Computed values

⅔ I + ⅓ H on Si(111) at −3% strain
functional: LDA
ΔE$_{graft}$: -0.467 eV per site